Crystal & Space group & System & Functional & Energy difference ΔE with respect to the unstrained lattice [meV/atom] & σ$_{shear}$ [GPa] \\
\hline
monoclinic TeBr & No. 12 & +1.12% shear strain between [010] and [100] & r²SCAN+D3(BJ) & 0.178 & 0.153 \\